Computed values

α-cristobalite SiO2 (101) slab, NH2 coverage 4.9 nm⁻², etch step (*O)2SiF2 + HCl(g) → (*O)SiClF2 + *OH (HCl breaking the Si-O back bond; once the site has reacted with 1 HF), simulation box with 1.63 nm² in-plane area by transition-state theory on rev-vdW-DF2//r2SCAN+rVV10 (remark: r2SCAN+rVV10 missed its lab check on barriers; a proton is already shared or passed in the adsorbed state; the surface is metastable, as it has a lower form) → log10 of the elementary-step rate constant in s⁻¹ from the adsorbed state at T = 25 °C -13.9, log10 of the elementary-step rate constant in s⁻¹ from the adsorbed state at T = 250 °C -2.7, log10 of the elementary-step rate constant in s⁻¹ from the adsorbed state at T = 600 °C 3.4